- MgAg3Zn3 intermetallic (space group #176): DFT (r2SCAN) DOS at the Fermi level 0.26 per eV per atom
- Zr3TaC2N2 (space group #166): DFT (r2SCAN) DOS at the Fermi level 0.29 per eV per atom
- strontium lanthanum manganese germanide SrLa2Mn6Ge6 (space group #139): DFT (r2SCAN) DOS at the Fermi level 0.44 per eV per atom
- KCoOsP2 (space group I-4m2): DFT (r2SCAN) DOS at the Fermi level 0.33 per eV per atom
- LaMgPd2Zn2 intermetallic (space group #164): DFT (r2SCAN) DOS at the Fermi level 0.40 per eV per atom
- TaW4 intermetallic (space group #87): DFT (r2SCAN) DOS at the Fermi level 0.35 per eV per atom
- C54 TiGe2 (space group Fddd): DFT (r2SCAN) DOS at the Fermi level 0.33 per eV per atom
- Y5AlGe5 (space group Cmcm): DFT (r2SCAN) DOS at the Fermi level 0.45 per eV per atom
- potassium cerium neptunium sulfide K3CeNp3S8 (space group #166): r²SCAN+rVV10 DOS at the Fermi level 0.56 per eV per atom
- strontium copper silver antimonide SrCu2AgSb2 (space group #164): DFT (r2SCAN) DOS at the Fermi level 0.48 per eV per atom
- Au5Zn6 intermetallic (space group #71): DFT (r2SCAN) DOS at the Fermi level 0.27 per eV per atom
- strontium nitride Sr3N2 (space group #148): DFT (r2SCAN) DOS at the Fermi level 0.029 per eV per atom
- V4W intermetallic (space group #166): DFT (r2SCAN) DOS at the Fermi level 1.25 per eV per atom
- Cr3CAs (space group #63): DFT (r2SCAN) DOS at the Fermi level 0.31 per eV per atom
- MgCu6Ga6 (space group Immm): DFT (r2SCAN) DOS at the Fermi level 0.29 per eV per atom
- Ta2NbRh3 intermetallic (space group #123): DFT (r2SCAN) DOS at the Fermi level 0.73 per eV per atom